Calculated properties

trigonal Na3CrCl6 in No. 163 / r2SCAN+U / mean on site force constant (Na) 34 N/m / mean on site force constant (Cr) 217 N/m / mean on site force constant (Cl) 70 N/m